Simulation summary

| crystal | symmetry | case | theory | remark | highest stable charge state [e] | lower end of the stable charge-state range [e] |
|---|---|---|---|---|---|---|
| zinc-blende ZnTe | - | boron at the zinc position | HSE06 | this method missed its lab check | 1 | -1 |
| 3C-SiC | F-43m | lanthanum at the silicon position | DD-RSH-CAM | a further charge may be stable; this method missed its lab check | 1 | -1 |
| orthorhombic GeSe | - | bromine at the selenium position | HSE06 | a charge may not be stable; a further charge may be stable; this method missed its lab check | 1 | -1 |
| zinc-blende Ge0.5Si0.5 | F-43m | bromine at the germanium position | HSE06 | a charge may not be stable | 2 | -1 |